First-principles data

1. monoclinic ZrO2 (P21/c), N on O's site next to N on O's site, charge +2, spin 1, on the O site with 3 Zr at a mean 2.09 Å and the O site with 3 Zr at a mean 2.09 Å, about C1 symmetry, nucleus: Zr with 6 O at 2.08 to 2.26 Å and 1 N at 2.29 Å, 3.04 Å from the atom with the most spin: HSE (remark: the ground state is unsure; the isotropic part is numerically unsure by about 3 MHz; the isotropic part lacks core polarization) smallest-magnitude principal value of the ⁹¹Zr hyperfine tensor -19.0 MHz, intermediate-magnitude principal value of the ⁹¹Zr hyperfine tensor -19.4 MHz, zirconium-91 principal hyperfine coupling (largest in magnitude) -29.0 MHz